DFT results

[ωB97X-D3(BJ)] product complex (PC) for the abstraction VCl4(g) + CH3(g) → VCl3(g) + CH3Cl(g), in the S = 1 spin state: V-Cl distance (bond that the reaction breaks) = 2.41 Å, V-Cl Mayer bond order (bond that the reaction breaks) = 0.47, C-Cl distance (bond that the reaction forms) = 1.79 Å, C-Cl Mayer bond order (bond that the reaction forms) = 0.89